Crystal; Symmetry; Case; Method; Remark; Result
SnTiZr; P4/nmm, No. 129; (001) surface, 7.7 Å thick film; r²SCAN; -; specific surface energy 1.25 J/m^2
SiTe (silicon monotelluride); Cmc21, No. 36; atomically thin sheet, layer count 2; PET-OMat-S+D3(BJ) (machine-learned potential); -; cleavage energy E_cl 0.44 J/m^2
Pt3SSe7Ti; Cm, No. 8; neutral platinum-site vacancy (VPt) (site 1 of 3), 24-atom host supercell; r2SCANh; doubtful; calculated ε(lowest unoccupied) − ε(highest occupied) 0.149 eV
AgIn2Ni2; P-3m1, No. 164; (0001) surface, 10.4 Å thick film; HSE; doubtful: it includes the strain energy of another functional's geometry; specific surface energy 1.09 J/m^2